{"formula": "LaMoN3", "sg": "P21/m", "case": "under biaxial strain of +2% in the (001) plane, other dimensions fixed", "xc": "DFT-r2SCAN", "strain energy Es [meV per atom]": 11.69, "average in-plane stress (tensile positive) [GPa]": 5.510}
{"formula": "PbCd2SnSe4", "sg": "C2", "xc": "DFT-r2SCAN", "atomic volume [A^3/atom]": 26}
{"formula": "SnSi3Sb4S4", "sg": "P1", "xc": "HSE06+D3(BJ)", "computed minimum direct energy gap [eV]": 1.425}
{"formula": "NbSeSH", "sg": "R3m", "case": "-3% uniaxial deformation along [11-20]", "xc": "r²SCAN+D3(BJ)", "hole effective mass (harmonic mean over directions) [mₑ]": 0.727, "strain energy Es [meV per atom]": 9.794, "σ_uniaxial (tensile > 0) [GPa]": -6.816}
{"formula": "Mn2CoInN", "sg": "P4/mmm", "xc": "PET-OMat-S (machine-learned potential)", "atomic volume [A^3/atom]": 12}
{"formula": "Hf3Co4Al", "sg": "R-3m", "xc": "LAK", "remark": "doubtful: it includes the strain energy of another functional's geometry", "formation energy [eV atom⁻¹]": -0.4}
{"formula": "LaGaO3 (lanthanum gallium oxide)", "sg": "Imma", "xc": "DFT-r2SCAN", "modulus of rigidity (Hill average) [GPa]": 66.73, "E_VRH [GPa]": 178.7, "Poisson's ratio (Hill)": 0.339, "polycrystalline P-wave velocity [km s⁻¹]": 6.170, "polycrystalline transverse sound velocity [km s⁻¹]": 3.044}
{"formula": "Sr2Si3O8", "sg": "C2/m", "xc": "DFT-HSE06", "computed energy band gap [eV]": 5.6}